* SiO2 on Si(001), Si atom (bonded to 3 O at 1.62 to 1.63 Å and 1 Si at 2.40 Å; 1.3 Å from the defect's centre; 2.4 Å into the amorphous SiO2 from the interface) at an O vacancy (charge 0; 1.4 Å into the amorphous SiO2 from the interface) in a stack: PBEsol ΔSCF on HSE06 geometries (remark: atoms' shifts narrowly missed their lab check; one small model of the interface; the frozen core made Si's shifts 12% too large in test molecules; includes this model's interface dipole) ΔBE(Si 2p) vs. the interior mean of defect-free Si 2.69 eV, initial-state part of ΔE_B(Si 2p) w.r.t. the mean E_B of interior sites in the Si with the defect absent 1.28 eV, total minus initial-state Si 2p binding energy shift, both relative to the interior average of the defect-free Si 1.41 eV
* SiO₂ (nitrided) on SiC (4H polytype, polar planes), Si atom (bonded to 1 H at 1.79 Å and 3 C at 1.84 to 1.85 Å; bonded to the added H; 5.9 Å into the 4H-SiC from the interface at the Si face (0001) of 4H-SiC) at interstitial H (charge +1; 4.5 Å into the 4H-SiC from the interface at the Si face (0001) of 4H-SiC) in a stack: HSE06 ΔSCF (remark: atoms' shifts narrowly missed their lab check; one small model of the interface; the frozen core made Si's shifts 12% too large in test molecules) defect-induced shift in the Si 2p binding energy of the same atom 1.22 eV
* Si, substitutional Bi atom paired with interstitial Cl, charge 0, atom: Si with 1 Cl at 2.09 Å and 3 Si at 2.31 to 2.34 Å, 2.1 Å from the defect: r2SCAN ΔSCF (remark: such values missed their lab check; one k-point can split like atoms by about 0.3 eV; the frozen core may make Si's shifts 10 to 20% too large) binding-energy shift of the Si 2p photoemission peak from its position in the defect-free material 0.36 eV, initial-state Si 2p binding-energy shift with respect to the pristine crystal 0.41 eV, screening contribution to the Si 2p binding-energy shift with respect to the pristine crystal -0.05 eV